Computed values

Calculations on the gas-phase dissociative electron attachment e⁻ + TiCpF2 → TiF2⁻ + Cp with B2GP-PLYP-D3(BJ)//ωB97X-D3(BJ) (remark: not checked against measurements) yield a thermodynamic threshold (T = 0 K) of 3.22 eV.